We ran r2SCAN+rVV10 on rhombohedral zirconium(I) bromide (space group R-3m, #166) and found that its sunlight absorbed by an opaque piece is 65 %, its daylight through a 10 nm film is 43 %, its width of hyperbolic range is 0.00 eV and its mean interband ε2 from 800 to 2500 nm is 6.4.
We ran r2SCAN on Ni8Zn2In (space group C2/m) and found that its mean Bader basin volume (Ni) is 11.5 Å³, its mean Bader basin volume (Zn) is 10.9 Å³ and its mean Bader basin volume (In) is 14.0 Å³.
When trigonal Rb$_2$KIrCl$_6$ (space group P-3m1, #164) is calculated with HSE06, the computed band gap is 3.61 eV.
When tetragonal Sr$_2$Sn$_3$ (space group P4/mbm, #127) is calculated with r2SCAN, the colour CIELAB (L*) is 79, the colour CIELAB (a*) is -2, the colour CIELAB (b*) is 12 and the colour CIELAB (C*) is 12.
We ran r2SCAN+U+rVV10 on CuCoBrCl3 (space group P1) and found that its magnetisation is 0.31 T.
When orthorhombic Na$_3$Ca$_2$EuBiSb$_2$ (space group Amm2, #38) is calculated with HSE06, the computed band gap is 1.09 eV.
When tetragonal Y$_4$PtAg$_3$ (space group P4/mmm, #123) is calculated with r2SCAN (remark: metallic, and in good metals electrons carry most of the heat), the electronic thermal conductivity by Wiedemann Franz at 300 K is 33 W/(m K), the bulk over shear modulus is 2.66, the longitudinal sound speed is 3.95 km/s, the transverse sound speed is 1.98 km/s, the mean sound speed is 2.22 km/s, the Debye temperature is 232 K and the minimum lattice thermal conductivity is 0.54 W/(m K).
When trigonal Ti$_{10}$Ge$_6$C (space group P-31m, #162) is calculated with r2SCAN, the mean interband ε2 from 800 to 2500 nm is 29.
When HgPdP2O7 (space group C2/c) is calculated with r2SCAN, the electron mass (at 9° from the normal to the ab plane) is 1.0 m_e, the electron mass (along b) is 3.0 m_e and the electron mass (at 9° from a) is 3.3 m_e.
We ran r2SCAN on cubic MgTiPdZn (space group F-43m, #216) and found that its permittivity at 633 nm (ε1) is -2.0 and its permittivity at 633 nm (ε2) is 14.
We ran r2SCAN+rVV10 on AmI5 (space group Cm) and found that its states at Fermi level with spin-orbit coupling is 0.71 per eV per atom.
When tetragonal Ca$_9$In$_4$H (space group I4/m, #87) is calculated with r2SCAN, the states at the Fermi level is 0.68 per eV per atom.
When K2Mn2(SO4)3 (space group P213) is calculated with r2SCAN+U, the magnetic moment is 0.00 μB/atom.
When rhombohedral Ag$_3$Sc$_3$TiSe$_8$ (space group R-3m, #166) is calculated with r2SCAN shifted to the HSE06 gap, the refractive index at long wavelengths is 3.07, the electronic permittivity is 9.40, the refractive index at 589 nm is 3.74, the birefringence at long wavelengths is 0.219, the birefringence at 589 nm is 0.234 and the onset of direct absorption at 1 per μm is 1.33 eV.
When trigonal Y$_2$SiCl$_2$ (space group P-3m1, #164) is calculated with r2SCAN+rVV10, the formation energy is -1.87 eV/atom.
We ran r2SCAN on monoclinic Cu$_2$Au$_3$Al$_2$ (space group C2/m, #12) and found that its resistivity times mean free path along worst axis is 12.4 ×10⁻¹⁶ Ω m².
When orthorhombic YFeNi (space group Imma, #74) is calculated with r2SCAN, the elastic constant (C11) is 168 GPa, the elastic constant (C12) is 56.6 GPa, the elastic constant (C13) is 94.0 GPa, the elastic constant (C22) is 178 GPa, the elastic constant (C23) is 55.3 GPa and the elastic constant (C33) is 168 GPa.
When hexagonal CaCu$_4$Ga (space group P-6m2, #187) is calculated with r2SCAN, the bulk modulus is 99 GPa.
We ran r2SCAN on orthorhombic YScGa$_3$ (space group Cmcm, #63) and found that its states at the Fermi level per eV per atom of its element (Y 4d) is 0.58, its states at the Fermi level per eV per atom of its element (Sc 3d) is 1.05, its states at the Fermi level per eV per atom of its element (Ga 4s) is 0.014 and its states at the Fermi level per eV per atom of its element (Ga 4p) is 0.16.
We ran r2SCAN+rVV10 on triclinic C$_{28}$H$_{34}$CdN$_6$O$_{10}$ (space group P-1, #2) and found that its hole mass (at 5° from [101]) is 7.6 m_e and its hole mass (at 13° from the normal to the ac plane) is 21 m_e.
We ran r2SCAN on monoclinic Mg$_{12}$Au$_2$Ga$_5$ (space group C2/m, #12) and found that its resistivity times mean free path along worst axis is 27.4 ×10⁻¹⁶ Ω m².
When trigonal NaZnCrCl$_6$ (space group P-31c, #163) is calculated with r2SCAN+U, the electrons per atom (filled shells, Zn 3d) is 10, the band centre from the valence band top (filled shells, Zn 3d) is -4.98 eV, the electrons per atom (filled shells, Cr 3d) is 4.4, the band centre from the valence band top (filled shells, Cr 3d) is -1.96 eV, the electrons per atom (filled shells, Cl 3p) is 5.6 and the band centre from the valence band top (filled shells, Cl 3p) is -1.75 eV.
When tetragonal NaTlCu$_2$F$_8$ (space group I422, #97) is calculated with HSE06, the computed band gap is 4.31 eV.
We ran r2SCAN+rVV10 on monoclinic La$_6$PdTe$_5$ (space group C2/m, #12) and found that its volume is 32.9 Å³/atom.
We ran r2SCAN+U on tetragonal Cs$_2$TlVOF$_5$ (space group I4mm, #107) and found that its electron density of states mass is 13 m_e, its effective density of conduction states at 300 K is 1.1e+21 per cm³, its distance to the next conduction band of its spin is 0.00 eV, its distance to the conduction bottom of the other spin is 0.76 eV, its hole density of states mass is 18 m_e and its effective density of valence states at 300 K is 2e+21 per cm³.
When Sr2PdPt3As4 (space group P-4m2) is calculated with r2SCAN, the field gradient Vzz (Sr) is 0.39 ×10²¹ V/m², the field gradient's asymmetry (Sr) is 0.74, the quadrupole coupling size (Sr) is 2.88 MHz and the highest NQR line (Sr) is 0.459 MHz.
When rhombohedral Ca$_4$MgTe$_5$ (space group R-3m, #166) is calculated with r2SCAN+rVV10 shifted to the HSE06 gap, the refractive index at long wavelengths is 2.48, the electronic permittivity is 6.15, the refractive index at 589 nm is 2.66, the birefringence at long wavelengths is 0.004, the birefringence at 589 nm is 0.006 and the onset of direct absorption at 1 per μm is 3.44 eV.
We ran r2SCAN+rVV10 on CsAgBrCl (space group P4/nmm) and found that its electron effective mass is 0.32 m_e.
When Ca2YInO (space group P4/mmm) is calculated with r2SCAN, the mean Bader basin volume (Ca) is 14.3 Å³, the mean Bader basin volume (Y) is 18.8 Å³, the mean Bader basin volume (In) is 49.0 Å³ and the mean Bader basin volume (O) is 15.1 Å³.
We ran r2SCAN on NbIrCuAl (space group F-43m) and found that its mean Bader charge (Nb) is 1.32 e, its mean Bader charge (Ir) is -2.73 e, its mean Bader charge (Cu) is -0.38 e and its mean Bader charge (Al) is 1.80 e.
When rhombohedral AgAu$_4$Zn$_{10}$ (space group R-3m, #166) is calculated with r2SCAN, the interband ε2 (0.5 eV) is 48, the interband ε2 (0.75 eV) is 27, the interband ε2 (1 eV) is 25, the interband ε2 (1.25 eV) is 15, the interband ε2 (1.5 eV) is 8.5 and the interband ε2 (2 eV) is 6.2.
When Ni5CuAl4 (space group P4/mmm) is calculated with r2SCAN, the width of hyperbolic range is 0.00 eV and the mean interband ε2 from 800 to 2500 nm is 22.